Calculated properties

Calculations on the (112̄1) surface plane of sodium strontium gallium phosphide (Na₃Sr₃GaP₄) (P6₃mc, no. 186) with r2SCAN+rVV10 yield an E_surf of 0.82 J/m2.

With r2SCAN+U, we obtain for the (101̄) surface plane of double perovskite NiMnIn₂O₆ an E_surf of 1.58 J/m2.

With r2SCAN, we obtain for the (100) surface plane of SrLaEuNbO₆ (P1̄, no. 2) an E_surf of 0.95 J/m2.

Calculations on the (001) surface plane of KSbS₂ (C2/c, no. 15) with r2SCAN+rVV10 yield an E_surf of 0.26 J/m2.

Calculations on the (101̄1) surface plane of nickel vanadium telluride (NiVTe₂) (P3̄m1, no. 164) with r2SCAN yield an E_surf of 0.41 J/m2.

With r2SCAN, we obtain for the (110) surface plane of SrPdPb intermetallic (Pnma, no. 62) an E_surf of 0.73 J/m2.

Calculations on the (100) surface plane of zinc manganese iron oxide (ZnMnFe₄O₈) (F4̄3m, no. 216) with r2SCAN+U (remark: may be polar) yield an E_surf of 1.45 J/m2.

Calculations on the (210) surface of Co2CuGe2 (Pnma) with r2SCAN yield an E_surf of 1.23 J/m2.

Calculations on the (100) surface of Fe5B2 (C2/c) with r2SCAN+rVV10 yield an E_surf of 2.92 J/m2.

With r2SCAN, we obtain for the (021) surface of Ga2AlAsTe3 (Cm) (remark: may be polar) an E_surf of 0.42 J/m2.

Calculations on the (11-1) surface of SrP3 (C2/m) with r2SCAN yield an E_surf of 0.74 J/m2.

With r2SCAN, we obtain for the (110) surface plane of ordered CdGeAs₁.₅P₀.₅ (C2, no. 5) an E_surf of 0.70 J/m2.

With r2SCAN, we obtain for the (111) surface plane of ThFe₄Al₈ intermetallic (I4/mmm, no. 139) an E_surf of 1.76 J/m2.

With r2SCAN, we obtain for the (010) surface plane of titanium niobium carbide (TiNb₃C₄) (Cmmm, no. 65) an E_surf of 1.56 J/m2.

With r2SCAN, we obtain for the (101̄0) surface plane of stillwellite-type NdSiBO₅ (P3₁, no. 144) an E_surf of 1.16 J/m2.

With r2SCAN, we obtain for the (211) surface plane of CsCl-type TlI (Pm3̄m, no. 221) an E_surf of 0.14 J/m2.